Computed values

formula  space group  case  theory  E_exf (HSE06+MBD-FI) [meV/Å^2]
SbSiTe3  R-3, no. 148  scheme: MBD-FI, parts: layers  HSE06+MBD-FI (on r²SCAN+rVV10's structures)  13.8